| compound | system | functional | remark | result |
|---|---|---|---|---|
| isolated slab with 6 metal-atom layers built from bulk P42/nmc HfO2 in the (001) orientation | indexed on a 3.6 × 3.6 × 5.2 Å cell, with 1 NH3 taken up on each face per 25 Å² cell | r2SCAN+rVV10 | not checked against measurements; the film left that phase as it relaxed, and what it became depends on the search | CN_eff (cation layer 1 from the surface, two-face average) 6.1; CN_eff (cation layer 2 from the surface, two-face average) 6.6; CN_eff (cation layer 3 from the surface, two-face average) 6.7 |
| m-Hf0.5Zr0.5O2 (-101) slab in vacuum (P21/c, 8 cation layers) | Hf and Zr in alternate planes, with 1 × (O replaced by NH) on each face per 35 Å² cell | r2SCAN+rVV10 | not checked against measurements | CN_eff (cation layer 1 from the surface, two-face average) 5.2; CN_eff (cation layer 2 from the surface, two-face average) 6.85; CN_eff (cation layer 3 from the surface, two-face average) 6.7; CN_eff (cation layer 4 from the surface, two-face average) 6.8 |